Relaxed structures from a DFT study of CCHCO adsorbed on Ir(100)

They can include metastable forms and reference structures, such as a clean host or a free molecule. Learned potentials proposed many of the starting structures, and made any amorphous part.

A slab (C3HIr80O), relaxed in rev-vdW-DF2 with the first 48 atoms held:
85
Lattice="10.9144 0 0 0 10.9144 0 0 0 25" pbc="T T F"
Ir 0 0 6
Ir 2.729 0 6
Ir 5.457 0 6
Ir 8.186 0 6
Ir 0 2.729 6
Ir 2.729 2.729 6
Ir 5.457 2.729 6
Ir 8.186 2.729 6
Ir 0 5.457 6
Ir 2.729 5.457 6
Ir 5.457 5.457 6
Ir 8.186 5.457 6
Ir 0 8.186 6
Ir 2.729 8.186 6
Ir 5.457 8.186 6
Ir 8.186 8.186 6
Ir 1.364 1.364 7.929
Ir 4.093 1.364 7.929
Ir 6.822 1.364 7.929
Ir 9.55 1.364 7.929
Ir 1.364 4.093 7.929
Ir 4.093 4.093 7.929
Ir 6.822 4.093 7.929
Ir 9.55 4.093 7.929
Ir 1.364 6.822 7.929
Ir 4.093 6.822 7.929
Ir 6.822 6.822 7.929
Ir 9.55 6.822 7.929
Ir 1.364 9.55 7.929
Ir 4.093 9.55 7.929
Ir 6.822 9.55 7.929
Ir 9.55 9.55 7.929
Ir 0 0 9.859
Ir 2.729 0 9.859
Ir 5.457 0 9.859
Ir 8.186 0 9.859
Ir 0 2.729 9.859
Ir 2.729 2.729 9.859
Ir 5.457 2.729 9.859
Ir 8.186 2.729 9.859
Ir 0 5.457 9.859
Ir 2.729 5.457 9.859
Ir 5.457 5.457 9.859
Ir 8.186 5.457 9.859
Ir 0 8.186 9.859
Ir 2.729 8.186 9.859
Ir 5.457 8.186 9.859
Ir 8.186 8.186 9.859
Ir 6.84 1.333 11.807
Ir 1.361 1.351 11.815
Ir 4.095 1.376 11.787
Ir 9.554 1.359 11.821
Ir 1.377 4.077 11.83
Ir 4.093 4.122 11.819
Ir 6.844 4.111 11.798
Ir 9.563 4.09 11.813
Ir 1.36 6.825 11.805
Ir 4.095 6.826 11.836
Ir 9.541 6.827 11.809
Ir 1.351 9.545 11.804
Ir 6.813 9.548 11.824
Ir 4.087 9.553 11.819
Ir 9.542 9.554 11.817
Ir 6.797 6.814 11.853
Ir 0.001 2.725 13.642
Ir 8.2 2.733 13.625
Ir 5.534 2.782 13.618
Ir 2.687 5.478 13.631
Ir 8.207 5.46 13.641
Ir 10.909 5.46 13.632
Ir 2.714 8.191 13.637
Ir 8.184 8.193 13.642
Ir 10.907 8.183 13.636
Ir 8.178 10.911 13.645
Ir 10.909 10.905 13.641
Ir 2.729 2.746 13.737
Ir 5.476 5.501 13.725
Ir 5.452 8.221 13.658
Ir 2.699 10.888 13.73
Ir 5.409 0.092 13.753
C 3.949 1.061 14.823
C 4.667 3.324 15.325
C 3.73 2.245 15.653
O 4.821 4.483 15.783
H 3.081 2.242 16.537

A slab (C3HIr80O), relaxed in rev-vdW-DF2 with the first 48 atoms held:
85
Lattice="10.9144 0 0 0 10.9144 0 0 0 25" pbc="T T F"
Ir 0 0 6
Ir 2.729 0 6
Ir 5.457 0 6
Ir 8.186 0 6
Ir 0 2.729 6
Ir 2.729 2.729 6
Ir 5.457 2.729 6
Ir 8.186 2.729 6
Ir 0 5.457 6
Ir 2.729 5.457 6
Ir 5.457 5.457 6
Ir 8.186 5.457 6
Ir 0 8.186 6
Ir 2.729 8.186 6
Ir 5.457 8.186 6
Ir 8.186 8.186 6
Ir 1.364 1.364 7.929
Ir 4.093 1.364 7.929
Ir 6.822 1.364 7.929
Ir 9.55 1.364 7.929
Ir 1.364 4.093 7.929
Ir 4.093 4.093 7.929
Ir 6.822 4.093 7.929
Ir 9.55 4.093 7.929
Ir 1.364 6.822 7.929
Ir 4.093 6.822 7.929
Ir 6.822 6.822 7.929
Ir 9.55 6.822 7.929
Ir 1.364 9.55 7.929
Ir 4.093 9.55 7.929
Ir 6.822 9.55 7.929
Ir 9.55 9.55 7.929
Ir 0 0 9.859
Ir 2.729 0 9.859
Ir 5.457 0 9.859
Ir 8.186 0 9.859
Ir 0 2.729 9.859
Ir 2.729 2.729 9.859
Ir 5.457 2.729 9.859
Ir 8.186 2.729 9.859
Ir 0 5.457 9.859
Ir 2.729 5.457 9.859
Ir 5.457 5.457 9.859
Ir 8.186 5.457 9.859
Ir 0 8.186 9.859
Ir 2.729 8.186 9.859
Ir 5.457 8.186 9.859
Ir 8.186 8.186 9.859
Ir 1.361 1.365 11.812
Ir 4.088 1.357 11.819
Ir 6.813 1.36 11.815
Ir 9.531 1.382 11.791
Ir 1.363 4.084 11.819
Ir 4.095 4.074 11.812
Ir 6.825 4.09 11.811
Ir 9.55 4.1 11.813
Ir 1.37 6.805 11.823
Ir 4.113 6.804 11.804
Ir 6.836 6.825 11.818
Ir 9.569 6.841 11.843
Ir 1.372 9.533 11.806
Ir 4.1 9.56 11.826
Ir 6.821 9.553 11.825
Ir 9.552 9.562 11.825
Ir 5.445 0.002 13.645
Ir 8.18 0.014 13.637
Ir 2.73 2.709 13.641
Ir 5.455 2.722 13.637
Ir 8.18 2.732 13.636
Ir 10.903 2.735 13.632
Ir 2.743 5.414 13.628
Ir 5.468 5.445 13.633
Ir 0.001 5.45 13.641
Ir 8.188 5.457 13.638
Ir 5.475 8.177 13.635
Ir 8.182 8.19 13.647
Ir 10.862 0.058 13.712
Ir 2.799 8.097 13.691
Ir 0.025 8.177 13.74
Ir 2.679 10.837 13.756
C 1.199 9.988 14.834
C 1.012 8.81 15.637
C 2.236 7.955 15.678
H 0.317 8.796 16.489
O 2.702 7.327 16.587

A slab (C3HIr80O), relaxed in rev-vdW-DF2 with the first 48 atoms held:
85
Lattice="10.9144 0 0 0 10.9144 0 0 0 25" pbc="T T F"
Ir 0 0 6
Ir 2.729 0 6
Ir 5.457 0 6
Ir 8.186 0 6
Ir 0 2.729 6
Ir 2.729 2.729 6
Ir 5.457 2.729 6
Ir 8.186 2.729 6
Ir 0 5.457 6
Ir 2.729 5.457 6
Ir 5.457 5.457 6
Ir 8.186 5.457 6
Ir 0 8.186 6
Ir 2.729 8.186 6
Ir 5.457 8.186 6
Ir 8.186 8.186 6
Ir 1.364 1.364 7.929
Ir 4.093 1.364 7.929
Ir 6.822 1.364 7.929
Ir 9.55 1.364 7.929
Ir 1.364 4.093 7.929
Ir 4.093 4.093 7.929
Ir 6.822 4.093 7.929
Ir 9.55 4.093 7.929
Ir 1.364 6.822 7.929
Ir 4.093 6.822 7.929
Ir 6.822 6.822 7.929
Ir 9.55 6.822 7.929
Ir 1.364 9.55 7.929
Ir 4.093 9.55 7.929
Ir 6.822 9.55 7.929
Ir 9.55 9.55 7.929
Ir 0 0 9.859
Ir 2.729 0 9.859
Ir 5.457 0 9.859
Ir 8.186 0 9.859
Ir 0 2.729 9.859
Ir 2.729 2.729 9.859
Ir 5.457 2.729 9.859
Ir 8.186 2.729 9.859
Ir 0 5.457 9.859
Ir 2.729 5.457 9.859
Ir 5.457 5.457 9.859
Ir 8.186 5.457 9.859
Ir 0 8.186 9.859
Ir 2.729 8.186 9.859
Ir 5.457 8.186 9.859
Ir 8.186 8.186 9.859
Ir 1.359 1.363 11.817
Ir 4.09 1.365 11.829
Ir 6.821 1.366 11.848
Ir 9.544 1.355 11.821
Ir 1.363 4.093 11.811
Ir 4.083 4.098 11.81
Ir 6.819 4.097 11.815
Ir 9.55 4.089 11.807
Ir 1.363 6.827 11.81
Ir 4.09 6.825 11.808
Ir 6.821 6.824 11.812
Ir 9.554 6.828 11.805
Ir 6.823 9.549 11.832
Ir 1.365 9.552 11.815
Ir 4.102 9.565 11.832
Ir 9.549 9.552 11.812
Ir 2.7 0.003 13.639
Ir 0.002 2.737 13.635
Ir 2.711 2.737 13.636
Ir 8.207 2.769 13.642
Ir 2.724 5.462 13.631
Ir 5.454 5.462 13.635
Ir 8.189 5.461 13.628
Ir 10.912 5.459 13.631
Ir 0.004 8.181 13.636
Ir 2.726 8.18 13.638
Ir 5.45 8.158 13.637
Ir 8.195 8.161 13.635
Ir 10.912 10.912 13.637
Ir 5.449 2.757 13.704
Ir 5.342 10.882 13.788
Ir 8.269 10.912 13.773
C 6.948 0.272 15.046
C 5.593 2.257 15.684
C 5.878 0.77 15.79
O 5.382 2.979 16.623
H 5.499 0.263 16.684

A slab (C3HIr80O), relaxed in rev-vdW-DF2 with the first 48 atoms held:
85
Lattice="10.9144 0 0 0 10.9144 0 0 0 25" pbc="T T F"
Ir 0 0 6
Ir 2.729 0 6
Ir 5.457 0 6
Ir 8.186 0 6
Ir 0 2.729 6
Ir 2.729 2.729 6
Ir 5.457 2.729 6
Ir 8.186 2.729 6
Ir 0 5.457 6
Ir 2.729 5.457 6
Ir 5.457 5.457 6
Ir 8.186 5.457 6
Ir 0 8.186 6
Ir 2.729 8.186 6
Ir 5.457 8.186 6
Ir 8.186 8.186 6
Ir 1.364 1.364 7.929
Ir 4.093 1.364 7.929
Ir 6.822 1.364 7.929
Ir 9.55 1.364 7.929
Ir 1.364 4.093 7.929
Ir 4.093 4.093 7.929
Ir 6.822 4.093 7.929
Ir 9.55 4.093 7.929
Ir 1.364 6.822 7.929
Ir 4.093 6.822 7.929
Ir 6.822 6.822 7.929
Ir 9.55 6.822 7.929
Ir 1.364 9.55 7.929
Ir 4.093 9.55 7.929
Ir 6.822 9.55 7.929
Ir 9.55 9.55 7.929
Ir 0 0 9.859
Ir 2.729 0 9.859
Ir 5.457 0 9.859
Ir 8.186 0 9.859
Ir 0 2.729 9.859
Ir 2.729 2.729 9.859
Ir 5.457 2.729 9.859
Ir 8.186 2.729 9.859
Ir 0 5.457 9.859
Ir 2.729 5.457 9.859
Ir 5.457 5.457 9.859
Ir 8.186 5.457 9.859
Ir 0 8.186 9.859
Ir 2.729 8.186 9.859
Ir 5.457 8.186 9.859
Ir 8.186 8.186 9.859
Ir 1.358 1.371 11.805
Ir 4.109 1.384 11.792
Ir 6.833 1.36 11.806
Ir 1.361 4.095 11.805
Ir 4.095 4.101 11.809
Ir 6.823 4.101 11.808
Ir 9.545 4.083 11.809
Ir 1.369 6.829 11.816
Ir 4.089 6.817 11.819
Ir 6.799 6.832 11.828
Ir 9.533 6.817 11.802
Ir 1.352 9.543 11.83
Ir 6.813 9.543 11.826
Ir 4.095 9.551 11.826
Ir 9.55 9.552 11.835
Ir 9.577 1.336 11.851
Ir 5.462 0.049 13.637
Ir 8.17 0.005 13.65
Ir 2.743 0.056 13.642
Ir 0.004 2.744 13.64
Ir 2.733 2.729 13.626
Ir 5.462 2.736 13.628
Ir 8.182 2.731 13.634
Ir 2.718 5.432 13.633
Ir 5.459 5.441 13.64
Ir 10.905 5.442 13.63
Ir 8.185 5.452 13.636
Ir 10.863 8.136 13.624
Ir 8.168 8.183 13.641
Ir 10.895 0.006 13.745
Ir 2.603 8.102 13.796
Ir 5.5 8.199 13.802
C 4.16 8.612 15.047
C 2.15 10.007 15.282
O 0.959 10.262 15.677
C 3.008 8.941 15.812
H 2.747 8.404 16.731
